Simulation summary

At the HISS level, Mn2Pb2Y (I4/mmm) (remark: not the ground state) shows an atomic volume of 25 Å^3/atom.
According to DSH, AlTaO4 (C2/m) has a calculated band gap Eg of 7.4 eV.
At the DFT-HSE06 level, Mg2SiO4 (magnesium orthosilicate) (P-3m1) shows a calculated band gap Eg of 6.7 eV. Experimentally, Mg2SiO4 (forsterite, Pnma) has a band gap of 8.4 eV (single crystal).
According to DFT-PBEsol, Cd2Mg2S3Te (Pm) (remark: doubtful: it relaxed to a cell whose proportions differ from the given one's by over 8%) has an atomic volume of 27 Å^3/atom.
At the DD-RSH-CAM level, AuBa2Sb (R-3m) shows a calculated band gap Eg of 0.9 eV.
According to optB88-vdW, Ni4PdSr (P-6m2) (remark: doubtful: it includes the strain energy of another functional's geometry) has a formation energy of -0.1 eV/atom.
At the DFT-HSE06 level, Sc2Ag3 (I4/mmm) shows an atomic volume of 19 Å^3/atom.
According to DFT-PBEsol, W2SiGe (Cmmm) (remark: without LO-TO splitting) has an ω_max(Γ) of 393 cm-1.
At the r2SCAN+rVV10 level, hexagonal boron nitride (pressurized to 2 GPa) shows a volume change of -4.136 %.
According to PBEsol+DMFT, MoNiP2 (P63/mmc) has a long-time d-shell moment in the paramagnet (maximum over sites) of 0.057 Bohr magnetons, a largest instantaneous d-shell magnetic moment of 1.727 Bohr magnetons and a quasiparticle mass enhancement 1/Z of 1.121.
At the DFT-HSE06 level, In5NP3As (R3m) shows a calculated band gap Eg of 0.0 eV.
At the SevenNet-l3i5 (machine-learned potential) level, HfCuGa (P-6m2) shows a formation energy of -0.4 eV/atom.